{"compound": "CoP2", "space_group": "P2_1/c, monoclinic", "system": "S_P center, Wyckoff 4e, x = 0.34, y = 0.63, z = 0.13", "method": "r2SCAN with HSE06 band edges", "ε(1+/0) − Ev [eV]": 0.75, "Ec − ε(1+/0) [eV]": 0.02}
{"compound": "In3GaN4", "space_group": "Cm", "system": "interstitial In", "method": "HSE06", "remark": "further charges may be stable", "ε(3+/2+) − Ev [eV]": 0.96, "Ec − ε(3+/2+) [eV]": 0.06, "ε(2+/1+) − Ev [eV]": 0.99, "Ec − ε(2+/1+) [eV]": 0.03, "ε(1+/0) − Ev [eV]": 1.02, "Ec − ε(1+/0) [eV]": 0.00}
{"compound": "BiZnO3", "space_group": "R3, rhombohedral", "system": "H_i center", "method": "r2SCAN with HSE06 band edges", "remark": "further charges may be stable", "ε(1+/1-) − Ev [eV]": 0.98, "Ec − ε(1+/1-) [eV]": 0.49}
{"compound": "CaCuSb", "space_group": "P6_3/mmc, hexagonal", "system": "Ca_Cu center", "method": "r2SCAN with HSE06 band edges", "ε(1+/0) − Ev [eV]": 0.28, "Ec − ε(1+/0) [eV]": 0.01}
{"compound": "CuAuIn2S4", "space_group": "Fmm2, orthorhombic", "system": "Cr_Cu center", "method": "r2SCAN with HSE06 band edges", "ε(2+/1+) − Ev [eV]": 0.36, "Ec − ε(2+/1+) [eV]": 1.39, "ε(1+/0) − Ev [eV]": 1.30, "Ec − ε(1+/0) [eV]": 0.45}
{"compound": "Hf2ON2", "space_group": "I4/mmm, tetragonal", "system": "Hf_i center", "method": "HSE06", "remark": "further charges may be stable", "ε(4+/3+) − Ev [eV]": 0.43, "Ec − ε(4+/3+) [eV]": 2.59, "ε(3+/2+) − Ev [eV]": 1.49, "Ec − ε(3+/2+) [eV]": 1.53, "ε(2+/1+) − Ev [eV]": 2.87, "Ec − ε(2+/1+) [eV]": 0.15}
{"compound": "NaCuZrS3", "space_group": "Cmcm, orthorhombic", "system": "Zr_Cu center", "method": "HSE06", "remark": "further charges may be stable", "ε(3+/2+) − Ev [eV]": 1.00, "Ec − ε(3+/2+) [eV]": 0.41, "ε(2+/1+) − Ev [eV]": 1.18, "Ec − ε(2+/1+) [eV]": 0.23}
{"compound": "alpha-Al2O3", "system": "Cl_O–V_O", "method": "r²SCAN", "remark": "the host may rearrange around Cl_O–v_O(-1); the host may rearrange around Cl_O–v_O(-2); a lower state of Cl_O–v_O(-2) may be missing", "ε(1-/2-) − Ev [eV]": 7.15}
{"compound": "wurtzite AlN", "space_group": "P63mc", "system": "Ti on Al's site next to Zr on Al's site", "method": "HSE06", "ε(2+/1+) − Ev [eV]": 2.82, "Ec − ε(2+/1+) [eV]": 2.78, "ε(1+/0) − Ev [eV]": 4.09, "Ec − ε(1+/0) [eV]": 1.51, "ε(0/1-) − Ev [eV]": 4.73, "Ec − ε(0/1-) [eV]": 0.87}
{"compound": "Y4TiO4Se4", "space_group": "C2/m", "system": "Se vacancy, site 4i at 0.12 0 0.63", "method": "r2SCAN with HSE06 band edges", "remark": "further charges may be stable; By its imaginary polar vibration the perfect crystal would distort at 0 K, and these numbers are for the undistorted form", "ε(2+/1+) − Ev [eV]": 1.18, "Ec − ε(2+/1+) [eV]": 0.01, "ε(1+/0) − Ev [eV]": 1.19, "Ec − ε(1+/0) [eV]": 0.00}
{"compound": "BeAl2SiN4", "space_group": "I-42m", "system": "Be vacancy", "method": "r2SCAN with HSE06 band edges", "ε(1-/2-) − Ev [eV]": 2.56, "Ec − ε(1-/2-) [eV]": 2.12}
{"compound": "zinc-blende GaAs", "space_group": "F-43m", "system": "In on Ga's site next to interstitial H", "method": "r²SCAN", "ε(1+/1-) − Ev [eV]": 0.66}
{"compound": "Sr6Sc2Al4O15", "space_group": "C2, monoclinic", "system": "Al_Sc center", "method": "r2SCAN with HSE06 band edges", "remark": "further charges may be stable", "ε(1+/0) − Ev [eV]": 1.04, "Ec − ε(1+/0) [eV]": 4.73, "ε(0/2-) − Ev [eV]": 5.30, "Ec − ε(0/2-) [eV]": 0.48}
{"compound": "CaIn2S4", "space_group": "Cccm, orthorhombic", "system": "V_S center, Wyck. 8k, x/a = 0.25, y/b = 0.25, z/c = 0.18", "method": "HSE06", "remark": "further charges may be stable", "ε(2+/0) − Ev [eV]": 1.40, "Ec − ε(2+/0) [eV]": 1.71, "ε(0/2-) − Ev [eV]": 2.53, "Ec − ε(0/2-) [eV]": 0.58}
{"compound": "Cu2HgSiSe3S", "space_group": "Cm, monoclinic", "system": "F_Se center, crystallographic site 2a located at 0.64, 0, 0.21", "method": "r2SCAN with HSE06 band edges", "ε(1+/1-) − Ev [eV]": 0.89, "Ec − ε(1+/1-) [eV]": 0.19}
{"compound": "alpha-quartz SiO2", "system": "Zr_Si–Cu_i", "method": "r²SCAN", "remark": "the host may rearrange around Zr_Si–Cu_i(-1)", "ε(1+/1-) − Ev [eV]": 4.64}
{"compound": "AgIn2PSe2", "space_group": "I-4m2, tetragonal", "system": "Ag_In center", "method": "HSE06", "ε(1-/2-) − Ev [eV]": 0.69, "Ec − ε(1-/2-) [eV]": 0.16}
{"compound": "orthorhombic inverse perovskite Ca3SiO", "space_group": "Pnma, orthorhombic", "system": "H_i center", "method": "DD-RSH-CAM", "ε(1+/0) − Ev [eV]": 0.54, "Ec − ε(1+/0) [eV]": 0.00}
{"compound": "KLi2AsSe4", "space_group": "I-42m, tetragonal", "system": "F_Se center", "method": "r2SCAN+rVV10 with HSE06 band edges", "ε(0/1-) − Ev [eV]": 1.11, "Ec − ε(0/1-) [eV]": 0.68}
{"compound": "Ag2CdSiTe2Se2", "space_group": "C2, monoclinic", "system": "V_Cd center", "method": "r2SCAN+rVV10 with HSE06 band edges", "ε(0/1-) − Ev [eV]": 0.10, "Ec − ε(0/1-) [eV]": 1.23, "ε(1-/2-) − Ev [eV]": 0.37, "Ec − ε(1-/2-) [eV]": 0.95}
{"compound": "ordered AgInTe1.5S0.5", "space_group": "C2, monoclinic", "system": "V_S center", "method": "DD-RSH-CAM", "remark": "further charges may be stable", "ε(2+/0) − Ev [eV]": 0.18, "Ec − ε(2+/0) [eV]": 1.14, "ε(0/1-) − Ev [eV]": 1.14, "Ec − ε(0/1-) [eV]": 0.18}
{"compound": "Mg4ZrN4", "space_group": "P-1, triclinic", "system": "O_N center, Wyckoff position 2i (0.35, 0.34, 0.49)", "method": "HSE06", "ε(1+/0) − Ev [eV]": 2.38, "Ec − ε(1+/0) [eV]": 0.03}
{"compound": "chalcopyrite AgInSe2", "space_group": "I-42d", "system": "Sn on In's site", "method": "DD-RSH-CAM", "remark": "further charges may be stable", "ε(1+/0) − Ev [eV]": 1.29, "Ec − ε(1+/0) [eV]": 0.01}
{"compound": "Ba(AsF6)F", "space_group": "P-1, triclinic", "system": "Y_Ba center", "method": "r2SCAN with HSE06 band edges", "ε(1+/1-) − Ev [eV]": 3.96, "Ec − ε(1+/1-) [eV]": 2.43}
{"compound": "LaY7O12", "space_group": "C2/c", "system": "Sm on La's site", "method": "r2SCAN with HSE06 band edges", "remark": "4f levels left out", "ε(0/1-) − Ev [eV]": 5.23, "Ec − ε(0/1-) [eV]": 0.34}
{"compound": "SrCaMgSbAs", "space_group": "Cmc21", "system": "Mg vacancy", "method": "r2SCAN+rVV10 with HSE06 band edges", "ε(4+/3+) − Ev [eV]": 0.00, "Ec − ε(4+/3+) [eV]": 1.56, "ε(1-/2-) − Ev [eV]": 0.21, "Ec − ε(1-/2-) [eV]": 1.35}
{"compound": "orthorhombic YCoO3", "system": "Co_Y center", "method": "r2SCAN with HSE06 band edges", "remark": "further charges may be stable", "ε(0/1-) − Ev [eV]": 2.11, "Ec − ε(0/1-) [eV]": 1.06}
{"compound": "wurtzite AlAs", "space_group": "P63mc", "system": "Al on As's site", "method": "HSE06", "remark": "further charges may be stable", "ε(4+/1+) − Ev [eV]": 0.04, "Ec − ε(4+/1+) [eV]": 2.35, "ε(1+/0) − Ev [eV]": 0.59, "Ec − ε(1+/0) [eV]": 1.80, "ε(0/1-) − Ev [eV]": 1.04, "Ec − ε(0/1-) [eV]": 1.35}
{"compound": "InAlSb2", "space_group": "I-42d", "system": "interstitial Sb", "method": "HSE06", "remark": "further charges may be stable", "ε(3+/1+) − Ev [eV]": 0.18, "Ec − ε(3+/1+) [eV]": 1.15, "ε(1+/0) − Ev [eV]": 0.47, "Ec − ε(1+/0) [eV]": 0.85, "ε(0/1-) − Ev [eV]": 0.90, "Ec − ε(0/1-) [eV]": 0.43}
{"compound": "Y2(CO3)3", "space_group": "I2_13, cubic", "system": "Li_i center", "method": "r2SCAN with HSE06 band edges", "remark": "further charges may be stable", "ε(1+/0) − Ev [eV]": 5.88, "Ec − ε(1+/0) [eV]": 1.85}
{"compound": "Ba3Al2F12", "space_group": "Pnnm, orthorhombic", "system": "Al_i center", "method": "HSE06", "ε(3+/2+) − Ev [eV]": 5.21, "Ec − ε(3+/2+) [eV]": 4.00, "ε(2+/1+) − Ev [eV]": 5.72, "Ec − ε(2+/1+) [eV]": 3.50, "ε(1+/0) − Ev [eV]": 7.66, "Ec − ε(1+/0) [eV]": 1.55}
{"compound": "LaGaTe2", "space_group": "P2_1/m, monoclinic", "system": "Sb_Te center, Wyckoff 2e, x = 0.72, y = 0.25, z = 0.93", "method": "r2SCAN+rVV10 with HSE06 band edges", "remark": "further charges may be stable", "ε(1+/1-) − Ev [eV]": 0.13, "Ec − ε(1+/1-) [eV]": 1.39}